Simulation summary

Within PBEsol, F incorporated on the O sublattice (4-fold site) in Na4MoN2O2 in No. 2 (on 1 of 8 sublattice sites) (remark: doubtful: differences from other cells or methods may come from unequal k-meshes, smearings or other settings) is found to have a largest spin moment on one atom of 0.248 μB.
Within PET-OMat-S (machine-learned potential), CaMnRuSi2 in I-4m2 is found to have a formation energy of -0.57 eV per atom.
Within r2SCAN, Ta4CdRh11 in No. 40 (dopants on mutually distant sites) is found to have a density of states within about 0.4 eV of the Fermi level of 0.547 states/eV per atom.
A neutral Cu interstitial in Sc2Te3 in No. 2 (periodic cell with 30 atoms) was studied in HSE06, where its calculated widest gap near the Fermi level equals 0.852 eV and its calculated gap between filled and empty levels equals 0.000 eV.